Within rev-vdW-DF2, AlInSSe in Pnma is found to have a formation energy of -0.77 eV per atom.

Ti replacing Ca in Bi2Ca3Sb in P63/mcm (16.7% Ti) was studied in DFT (PBEsol), where its computed gap between filled and empty levels equals 0.000 eV.

The (11-20) surface of FePt2Ni2 in R3m (9.3 Å film) was studied in EAM (force field), where its surface energy equals 2.50 J/m².

Within HISS, NiAs-type IrSn in P63/mmc is found to have a density of states within about 0.4 eV of the Fermi level of 0.273 states/eV per atom.

Within DFT (PBEsol), Fe5GaNi6 in C2/m is found to have a mean distance from Ni to its 12 nearest neighbours of 2.489 Å.

The (101) surface plane of RbCaCl3 (rubidium calcium chloride) in P4/mbm (6.5 Å film) was studied in PET-MAD-S 1.6 (machine-learned potential), where its surface energy equals 0.28 J/m².

Within MS-B86bl, the (110) surface plane of AuMg2Sn in P4/mmm (9.2 Å film) is found to have a work function of 3.65 eV.

Rh replacing Si in ilmenite-type zinc metasilicate in R-3 (1 in 8) was studied in BLYP, where its net spin moment of the cell equals 1 μB and its largest spin moment on one atom equals 0.540 μB.